Simulation summary

| Crystal | Symmetry | Functional | Result |
|---|---|---|---|
| MnInAlSe4 | I-4, No. 82 | r2SCAN+rVV10 | magnitude of e²qQ/h at the In site 9.27 MHz; highest nuclear quadrupole resonance frequency of indium 1.54 MHz; zz component of the Al electric-field-gradient tensor in its principal axis system 0.53 ×10²¹ V/m²; EFG asymmetry parameter η at the Al site 0.00; magnitude of e²qQ/h at the Al site 1.89 MHz; highest nuclear quadrupole resonance frequency of aluminum 0.567 MHz |
| PdIrVO6 | P-31c, No. 163 | DFT (r2SCAN) | magnitude of e²qQ/h at the O site 6.29 MHz; highest nuclear quadrupole resonance frequency of oxygen 1.68 MHz |
| MgMn5Ti(PO4)6 | P1, No. 1 | r2SCAN+U | magnitude of e²qQ/h at the Ti site 7.61 MHz; highest nuclear quadrupole resonance frequency of titanium 1.62 MHz |
| La2MgCoAl | P4/mmm, No. 123 | DFT (r2SCAN) | magnitude of e²qQ/h at the Mg site 4.19 MHz; highest nuclear quadrupole resonance frequency of magnesium 1.26 MHz; zz component of the Co electric-field-gradient tensor in its principal axis system -13.4 ×10²¹ V/m²; EFG asymmetry parameter η at the Co site 0.00; magnitude of e²qQ/h at the Co site 136 MHz; highest nuclear quadrupole resonance frequency of cobalt 29.1 MHz |
| MnTaTe4 | P-3m1, No. 164 | r2SCAN+rVV10 | magnitude of e²qQ/h at the Ta site 1494 MHz; highest nuclear quadrupole resonance frequency of tantalum 320 MHz |
| Mg2CuIn3 | Cmcm | DFT (r2SCAN) | magnitude of e²qQ/h at the Cu site 9.29 MHz; highest nuclear quadrupole resonance frequency of copper 4.78 MHz |
| BaMgCu2 | R-3m | DFT (r2SCAN) | magnitude of e²qQ/h at the Mg site 14.4 MHz; highest nuclear quadrupole resonance frequency of magnesium 4.31 MHz; zz component of the Cu electric-field-gradient tensor in its principal axis system 5.56 ×10²¹ V/m²; EFG asymmetry parameter η at the Cu site 0.00; magnitude of e²qQ/h at the Cu site 29.6 MHz; highest nuclear quadrupole resonance frequency of copper 14.8 MHz |
| HfNiRhPd | Pmmm, No. 47 | DFT (r2SCAN) | magnitude of e²qQ/h at the Pd site 104 MHz; highest nuclear quadrupole resonance frequency of palladium 28.3 MHz |
| NbV4Ga | Cmmm | DFT (r2SCAN) | magnitude of e²qQ/h at the Ga site 5.01 MHz; highest nuclear quadrupole resonance frequency of gallium 2.63 MHz |
| C6H10NNaO9S | P-1, No. 2 | r2SCAN+rVV10 | magnitude of e²qQ/h at the N site 1.07 MHz; highest nuclear quadrupole resonance frequency of nitrogen 0.899 MHz; zz component of the S electric-field-gradient tensor in its principal axis system 1.77 ×10²¹ V/m²; EFG asymmetry parameter η at the S site 0.49; magnitude of e²qQ/h at the S site 2.97 MHz; highest nuclear quadrupole resonance frequency of sulfur 1.55 MHz |
| Ag12GaAl6 | R-3, No. 148 | DFT (r2SCAN) | magnitude of e²qQ/h at the Al site 0.904 MHz; highest nuclear quadrupole resonance frequency of aluminum 0.242 MHz |
| KNa2CuF6 | P2_1/c, No. 14 | DFT (r2SCAN) | magnitude of e²qQ/h at the Na site 2.02 MHz; highest nuclear quadrupole resonance frequency of sodium 1.05 MHz; zz component of the Cu electric-field-gradient tensor in its principal axis system -1.50 ×10²¹ V/m²; EFG asymmetry parameter η at the Cu site 0.48; magnitude of e²qQ/h at the Cu site 7.96 MHz; highest nuclear quadrupole resonance frequency of copper 4.13 MHz |
| Ti2Ni4GaAl | P-3m1, No. 164 | DFT (r2SCAN) | magnitude of e²qQ/h at the Ga site 50.1 MHz; highest nuclear quadrupole resonance frequency of gallium 25.0 MHz; zz component of the Al electric-field-gradient tensor in its principal axis system 4.37 ×10²¹ V/m²; EFG asymmetry parameter η at the Al site 0.00; magnitude of e²qQ/h at the Al site 15.5 MHz; highest nuclear quadrupole resonance frequency of aluminum 4.64 MHz |
| CaCeAs2 | R-3m, No. 166 | r2SCAN+rVV10 | magnitude of e²qQ/h at the As site 12.3 MHz; highest nuclear quadrupole resonance frequency of arsenic 6.15 MHz |
| HfZrPd4Ga2 | P-6m2, No. 187 | DFT (r2SCAN) | magnitude of e²qQ/h at the Zr site 26.4 MHz; highest nuclear quadrupole resonance frequency of zirconium 7.91 MHz; zz component of the Ga electric-field-gradient tensor in its principal axis system 11.4 ×10²¹ V/m²; EFG asymmetry parameter η at the Ga site 0.00; magnitude of e²qQ/h at the Ga site 47.2 MHz; highest nuclear quadrupole resonance frequency of gallium 23.6 MHz |
| SrMn4Sb12 | Im-3, No. 204 | DFT (r2SCAN) | magnitude of e²qQ/h at the Mn site 2.82 MHz; highest nuclear quadrupole resonance frequency of manganese 0.757 MHz; zz component of the Sb electric-field-gradient tensor in its principal axis system -19.9 ×10²¹ V/m²; EFG asymmetry parameter η at the Sb site 0.38; magnitude of e²qQ/h at the Sb site 262 MHz; highest nuclear quadrupole resonance frequency of antimony 76.5 MHz |
| HfNb2Al2 | P4/mbm, No. 127 | DFT (r2SCAN) | magnitude of e²qQ/h at the Nb site 52.2 MHz; highest nuclear quadrupole resonance frequency of niobium 8.66 MHz; zz component of the Al electric-field-gradient tensor in its principal axis system 0.82 ×10²¹ V/m²; EFG asymmetry parameter η at the Al site 0.14; magnitude of e²qQ/h at the Al site 2.91 MHz; highest nuclear quadrupole resonance frequency of aluminum 0.871 MHz |
| InGaF4 | C2/c | DFT (r2SCAN) | magnitude of e²qQ/h at the Ga site 10.7 MHz; highest nuclear quadrupole resonance frequency of gallium 5.56 MHz |
| CsNaPaCl6 | P-31c, No. 163 | r2SCAN+rVV10 | magnitude of e²qQ/h at the Na site 0.139 MHz; highest nuclear quadrupole resonance frequency of sodium 0.069 MHz; zz component of the Cl electric-field-gradient tensor in its principal axis system 2.95 ×10²¹ V/m²; EFG asymmetry parameter η at the Cl site 0.44; magnitude of e²qQ/h at the Cl site 5.82 MHz; highest nuclear quadrupole resonance frequency of chlorine 3.00 MHz |
| CsTaCl2F4 | P42/mcm | DFT (r2SCAN) | magnitude of e²qQ/h at the Ta site 2893 MHz; highest nuclear quadrupole resonance frequency of tantalum 620 MHz; zz component of the Cl electric-field-gradient tensor in its principal axis system 9.12 ×10²¹ V/m²; EFG asymmetry parameter η at the Cl site 0.21; magnitude of e²qQ/h at the Cl site 18.0 MHz; highest nuclear quadrupole resonance frequency of chlorine 9.07 MHz |
| CrMoSe4 | P-6m2, No. 187 | r2SCAN+rVV10 | magnitude of e²qQ/h at the Mo site 3.73 MHz; highest nuclear quadrupole resonance frequency of molybdenum 1.12 MHz |
| MnRuSi2 | P4/mmm, No. 123 | DFT (r2SCAN) | magnitude of e²qQ/h at the Ru site 6.03 MHz; highest nuclear quadrupole resonance frequency of ruthenium 1.81 MHz; zz component of the Si electric-field-gradient tensor in its principal axis system 0.11 ×10²¹ V/m²; EFG asymmetry parameter η at the Si site 0.00 |
| LaNiAs | P6_3/mmc, No. 194 | DFT (r2SCAN) | magnitude of e²qQ/h at the Ni site 28.7 MHz; highest nuclear quadrupole resonance frequency of nickel 14.4 MHz; zz component of the As electric-field-gradient tensor in its principal axis system -4.71 ×10²¹ V/m²; EFG asymmetry parameter η at the As site 0.00; magnitude of e²qQ/h at the As site 35.4 MHz; highest nuclear quadrupole resonance frequency of arsenic 17.7 MHz |
| VIr3In2 | P4/mmm, No. 123 | DFT (r2SCAN) | magnitude of e²qQ/h at the In site 116 MHz; highest nuclear quadrupole resonance frequency of indium 19.3 MHz |
| SrAl2Se2S2 | Cccm | r2SCAN+rVV10 | magnitude of e²qQ/h at the Al site 4.08 MHz; highest nuclear quadrupole resonance frequency of aluminum 1.20 MHz; zz component of the Se electric-field-gradient tensor in its principal axis system -11.7 ×10²¹ V/m²; EFG asymmetry parameter η at the Se site 0.61; zz component of the S electric-field-gradient tensor in its principal axis system -4.75 ×10²¹ V/m²; EFG asymmetry parameter η at the S site 0.69 |
| ZnMnZrS4 | Imma, No. 74 | DFT (r2SCAN) | magnitude of e²qQ/h at the Mn site 18.6 MHz; highest nuclear quadrupole resonance frequency of manganese 5.52 MHz; zz component of the Zr electric-field-gradient tensor in its principal axis system -2.94 ×10²¹ V/m²; EFG asymmetry parameter η at the Zr site 0.88; magnitude of e²qQ/h at the Zr site 12.5 MHz; highest nuclear quadrupole resonance frequency of zirconium 3.38 MHz |
| Ba2InAl | Amm2 | DFT (r2SCAN) | magnitude of e²qQ/h at the Al site 6.34 MHz; highest nuclear quadrupole resonance frequency of aluminum 1.90 MHz |
| BaMnAl4 | Pmma, No. 51 | DFT (r2SCAN) | magnitude of e²qQ/h at the Mn site 36.2 MHz; highest nuclear quadrupole resonance frequency of manganese 9.89 MHz |
| V2RuPt8 | C2/m, No. 12 | DFT (r2SCAN) | magnitude of e²qQ/h at the Ru site 23.6 MHz; highest nuclear quadrupole resonance frequency of ruthenium 6.97 MHz |
| NaInSnBr4 | P2_1/m, No. 11 | r2SCAN+rVV10 | magnitude of e²qQ/h at the In site 190 MHz; highest nuclear quadrupole resonance frequency of indium 30.8 MHz; zz component of the Sn electric-field-gradient tensor in its principal axis system -11.9 ×10²¹ V/m²; EFG asymmetry parameter η at the Sn site 0.19 |
| TlCdMoF6 | P-31c, No. 163 | r2SCAN+U | magnitude of e²qQ/h at the Mo site 1.02 MHz; highest nuclear quadrupole resonance frequency of molybdenum 0.307 MHz; zz component of the F electric-field-gradient tensor in its principal axis system -6.48 ×10²¹ V/m²; EFG asymmetry parameter η at the F site 0.94 |
| CaLaAu10 | Pmmm, No. 47 | DFT (r2SCAN) | magnitude of e²qQ/h at the La site 54.5 MHz; highest nuclear quadrupole resonance frequency of lanthanum 11.7 MHz |